First-principles data

DFT-PBEsol run on Fe4Co3Pd in I4_1/amd, (110) face, 8.1 Å film finished: electronic density of states near the Fermi level (within about 0.2 eV) = 0.767 states/eV per atom, spin polarization P close to the Fermi level = -61.36 %, highest spin moment of any atom = 3.020 μB
HISS run on Pt3AgCu8, slab cut parallel to the (001) plane, about 13 Å thick ({111} on the underlying cubic axes), with Ir for the outermost Cu (remark: doubtful: the cells may differ in a second way, such as a distortion that only some of them made, so their differences needn't come from the stated change) finished: electronic density of states near the Fermi level (within about 0.2 eV) = 0.380 states/eV per atom
DFT-r2SCAN run on ScTiIrNi in F-43m, (110) face, 10.9 Å film finished: electronic density of states near the Fermi level (within about 0.2 eV) = 0.737 states/eV per atom
rev-vdW-DF2 run on Ti2VGe2 in P4/mbm, (101) face, 6.2 Å film finished: electronic density of states near the Fermi level (within about 0.2 eV) = 1.034 states/eV per atom